{"formula": "Y2FeRu3As2P2", "sg": "C2", "xc": "r2SCAN meta-GGA", "formation energy per atom [eV per atom]": -0.9}